Simulation summary

Crystal  Space group  Case  Method  E_surf [J/m2]
SrTi15C12O6(0001) surface  P-31m, #162  -  r²SCAN  0.90
KBiTeO6  P312  (0001) surface  r²SCAN  0.32
Ga3Al5O12  Cm  (40-1) surface  r²SCAN  1.16
FeSn4(100) surface  P4/mmm, #123  -  r²SCAN  0.55
ZnGeWO6(0001) surface  P312, #149  -  r²SCAN  0.51
Lu2Sc3O7(101) surface  Cm, #8  -  r²SCAN  1.20
Zr2VAl3(11-20) surface  R-3m, #166  -  r²SCAN  1.97
CaAl3C2N(0001) surface  P63/mmc, #194  -  r²SCAN  1.19